Calculated properties

[r2SCAN+U] Bi2NpMoO8 [C2/m]: Mo NQCC (absolute value) = 3.22 MHz, highest zero-field quadrupole resonance frequency of the Mo nuclei = 0.880 MHz
[r2SCAN+rVV10] BaPb4Te5 [Immm]: number of 5p electrons per barium atom in filled states = 6.0, Ba 5p-band center vs. VBM (occupied states) = -12.88 eV, number of 6s electrons per lead atom in filled states = 2.0, Pb 6s-band center vs. VBM (occupied states) = -7.34 eV, number of 6p electrons per lead atom in filled states = 1.8, number of 5s electrons per tellurium atom in filled states = 1.8
[r2SCAN+U+rVV10] triclinic CsV2I8 [P-1]: atomic volume = 42.1 A^3/atom
[r2SCAN+rVV10] orthorhombic Ba2InAsTe5 [Cmc21]: number of 5p electrons per barium atom in filled states = 6.0, Ba 5p-band center vs. VBM (occupied states) = -12.98 eV, number of 5s electrons per indium atom in filled states = 1.1, In 5s-band center vs. VBM (occupied states) = -5.85 eV, number of 5p electrons per indium atom in filled states = 1.8, In 5p-band center vs. VBM (occupied states) = -4.41 eV
[DFT (r2SCAN)] monoclinic Sr2TmRuO6 [P21/c]: Ru NQCC (absolute value) = 4.50 MHz, highest zero-field quadrupole resonance frequency of the Ru nuclei = 1.19 MHz
[DFT (r2SCAN)] monoclinic Sc5Se7 [C2/m]: number of 3d electrons per scandium atom in filled states = 1.7, number of 4p electrons per selenium atom in filled states = 4.8, selenium 4p band centre (filled states only, Fermi level at zero) = -4.06 eV
[DFT (r2SCAN)] tetragonal Mg5Au4Al4 [I4/m]: Au 5d projected DOS at the Fermi level (states/eV per Au atom) = 0.061, Al 3p projected DOS at the Fermi level (states/eV per Al atom) = 0.35
[GW (G₀W₀@r2SCAN)] hexagonal BaI2: theoretical Eg^dir = 4.96 eV, Z factor at the valence band edge = 0.80, renormalisation factor Z at the conduction-band minimum = 0.83, theoretical fundamental gap including spin–orbit effects = 4.61 eV, theoretical minimum vertical band gap in the presence of SOC = 4.61 eV
[DFT (r2SCAN)] rhombohedral Sc4Ru2Zn [R-3m]: reflectance (λ = 450 nm) = 49 %, reflectance (λ = 550 nm) = 54 %, reflectance (λ = 633 nm) = 58 %, reflectance (λ = 650 nm) = 58 %
[DFT (r2SCAN)] tetragonal Ta4ZnGa [P4/mcc]: ⟨q_Bader⟩(Ta) = 0.58 e, ⟨q_Bader⟩(Zn) = -1.14 e, ⟨q_Bader⟩(Ga) = -1.18 e
[DFT (r2SCAN)] hexagonal Ta4InSiC2 [P-6m2]: interband part of Im ε(ω) at a photon energy of 0.5 eV = 43, interband part of Im ε(ω) at a photon energy of 0.75 eV = 45, interband part of Im ε(ω) at a photon energy of 1 eV = 29, interband part of Im ε(ω) at a photon energy of 1.25 eV = 39, interband part of Im ε(ω) at a photon energy of 1.5 eV = 25, interband part of Im ε(ω) at a photon energy of 2 eV = 20
[DFT (r2SCAN)] orthorhombic Mn2RhPt5 [Pbam]: worst-axis resistivity scaling figure of merit ρ0 × λ = 9.50 ×10⁻¹⁶ Ω m², charge-current spin polarization Pj = 15 %